{"compound": "Co2AgPd", "space_group": "P-6m2", "system": "+1.6% uniaxial strain along [1-100]", "method": "PBE", "net magnetic moment μ [Bohr magnetons per atom]": 0.98}
{"compound": "triclinic lanthanum osmium cobalt oxide La₅Os₃CoO₁₆", "space_group": "P1̄, no. 2", "method": "r2SCAN", "net magnetic moment μ [Bohr magnetons per atom]": 0.00}
{"compound": "Ru5Co", "space_group": "P-3m1", "method": "WC", "net magnetic moment μ [Bohr magnetons per atom]": 0.19}
{"compound": "tetragonal Fe₂Y₂O₃S₃", "space_group": "P4̄m2, no. 115", "method": "PBE", "net magnetic moment μ [Bohr magnetons per atom]": 0.43}
{"compound": "monoclinic magnesium zinc cobalt fluoride MgZnCo₂F₁₀", "space_group": "C2, no. 5", "method": "LAK", "net magnetic moment μ [Bohr magnetons per atom]": 0.57}
{"compound": "α-FeBiO₃", "experiment": "FeBiO3 (perovskite): saturation moment per atom = 0.01 μB (in a saturating field, 5 K, weak ferromagnetism of canted antiferromagnet, epitaxial film, SQUID magnetometry)", "method": "PBE", "remark": "not the ground state", "net magnetic moment μ [Bohr magnetons per atom]": 0.78}
{"compound": "Chevrel phase Mo6FeSe8", "space_group": "R-3", "method": "PBE", "net magnetic moment μ [Bohr magnetons per atom]": 0.24}
{"compound": "monoclinic rubidium potassium manganese fluoride RbKMn₂F₈", "space_group": "C2/m, no. 12", "method": "PBE+U", "net magnetic moment μ [Bohr magnetons per atom]": 0.33}
{"compound": "VSe2", "space_group": "P-3m1", "method": "HSE06", "remark": "not the ground state; doubtful", "net magnetic moment μ [Bohr magnetons per atom]": 0.37}
{"compound": "VSnSe4", "space_group": "P2/m", "method": "r2SCAN", "net magnetic moment μ [Bohr magnetons per atom]": 0.00}
{"compound": "tetragonal Lu-Pr-Sn compound LuPrSn₆", "space_group": "P4/mmm, no. 123", "system": "under biaxial strain of +1.6% in the (001) plane, other dimensions fixed", "method": "PBE", "net magnetic moment μ [Bohr magnetons per atom]": 0.31}
{"compound": "tetragonal copper chromium telluride CuCrTe₂", "space_group": "P4̄m2, no. 115", "system": "-1% strain applied along the [100] axis", "method": "LDA", "net magnetic moment μ [Bohr magnetons per atom]": 0.75}